Within HSE06, C<sub>N</sub>-C<sub>N</sub> in c-BN (charge +1, spin 1/2, about C2v symmetry, nucleus: B with 3 N at 1.51 to 1.53 Å, 1.93 Å from the atom with the most spin, mean of 2 alike) (remark: in a test radical the isotropic part was over 25% off the all-electron value) is found to have an A(¹¹B) principal value (smallest in magnitude) of 5.99 MHz, an intermediate-magnitude principal value of the ¹¹B hyperfine tensor of -6.44 MHz, a ¹¹B hyperfine tensor eigenvalue of largest magnitude of -6.50 MHz and a core spin-polarisation contribution to the ¹¹B Fermi contact term of -4.02 MHz.